We ran r2SCAN on Ta4V2C3 [P3m1] and found that its density of states within about 0.4 eV of the Fermi level is 0.362 states/eV per atom.
When Pd_Cu in RuCu3Al8 [Pm-3m] (substitution level 1/6) is calculated with r2SCAN, the density of states within about 0.4 eV of the Fermi level is 0.400 states/eV per atom.
When ordered Hg0.25Zn0.75S0.75Se0.25 [R3m] is calculated with HSE06, the calculated widest gap near the Fermi level is 1.755 eV and the calculated gap between filled and empty levels is 1.755 eV.
When La8As5S3 [R-3m] is calculated with HSE06, the energy of formation is -2.06 eV/atom.
When Pb_In in rock-salt indium monotelluride (substitution level 1/16) is calculated with LDA, the substitution energy is 0.10 eV.
When I substituting for Te (site 3 of 4) in Hg3SeTe2 [P3m1] (1 in 16) is calculated with HSE06 (remark: doubtful: it includes the strain energy of another functional's geometry), the substitution energy is -0.12 eV.
When the (0 1 0) surface plane of ordered AlP0.4As0.4Sb0.2 [Cm] (8.0 Å thick) is calculated with r2SCAN, the calculated smallest direct gap is 1.595 eV.
When neutral Al_i in Al4NPAs2 [Pmm2] (32-atom cell, chemical potentials of the pure elements) is calculated with PBEsol, the defect formation energy is 1.34 eV.
We ran MACE-MPA-0 (machine-learned potential) on Pd_Ni in MgIrNiGa [F-43m] (substitution level 1/8) and found that its substitution energy is -0.68 eV.
When Sn_Sb in SrBeSbH [P3m1] (substitution level 1/9) is calculated with PBEsol (remark: doubtful), the substitution energy is 1.49 eV.
We ran r2SCAN on the (110) surface of LaYInGa [F-43m] (5.3 Å film) and found that its density of states within about 0.2 eV of the Fermi level is 1.052 states/eV per atom.
When CaPdAuAg [I-4m2] is calculated with PBEsol, the bulk modulus is 99 GPa.
We ran HSE06 on the (0 1 0) surface plane of BaSn5Te6 [C2/m] (20.4 Å thick) (remark: doubtful: it includes the strain energy of another functional's geometry) and found that its surface energy is 0.31 J/m2.
We ran PET-MAD-S 1.6 (machine-learned potential) on the (0 1 0) surface plane of ordered Ga0.5Al0.5As0.25Sb0.75 [Cm] (6.4 Å thick) and found that its surface energy is 0.65 J/m2.
When WGe2 (tungsten digermanide) [P6222] is calculated with r2SCAN, the volume is 15.1 Å³/atom.
We ran vdW-DF3-opt1 on Ba2ScSnO6 [P4/mmm] and found that its density of states within about 0.4 eV of the Fermi level is 0.724 states/eV per atom.
We ran r²SCAN0 on Nb substituting for Ge in chalcopyrite ZnGeAs2 [I-42d] (1 in 10) and found that its calculated widest gap near the Fermi level is 2.015 eV, its calculated gap between filled and empty levels is 2.015 eV, its net spin moment of the cell is 1 μB and its largest spin moment on one atom is 0.717 μB. As measured, undoped ZnGeAs2 (chalcopyrite, I-42d) has a band gap of 1.15 eV (at Γ).
We ran MVS on Cl_N in B1 aluminum nitride (dopant: Cl, 6.25%) (remark: doubtful: the moment doesn't fit the electron count, so bands are partly filled on this k-mesh) and found that its net spin moment of the cell is 1.188 μB and its largest spin moment on one atom is 0.071 μB.
We ran optB88-vdW on neutral V_Mg (site 2 of 5) in Mg15Si [P-6m2] (Si-rich case, periodic cell with 48 atoms) (remark: doubtful: it includes the strain energy of another functional's geometry) and found that its defect formation energy is 0.66 eV.
When the (101) surface of Ag4Sn [I4/m] (3.5 Å film) is calculated with r2SCAN, the calculated band gap is 0.00 eV.
When the (101) surface of NbIr [P4/mmm] (9.1 Å film) is calculated with r²SCAN+SOC (remark: doubtful: the cells may differ in a second way, such as a distortion that only some of them made, so their differences needn't come from the stated change), the work function is 4.60 eV.
We ran r2SCAN on Hf2WTiC4 [R3m] and found that its lattice constant a is 3.177 Å, its lattice constant c is 31.04 Å, its density is 11.69 g/cm³, its mean distance to the nearest neighbour is 2.228 Å and its shortest distance between two atoms is 2.192 Å.
When Ru4Co9Cu [P3m1] is calculated with r2SCAN, the density of states within about 0.4 eV of the Fermi level is 0.961 states/eV per atom, the spin polarisation near the Fermi level is -24.08 % and the largest spin moment on one atom is 1.890 μB.
When Ni substituting for Cu in L12 AuCu3 [Pm-3m] (1 in 24) is calculated with HSE06, the density of states within about 0.4 eV of the Fermi level is 0.224 states/eV per atom.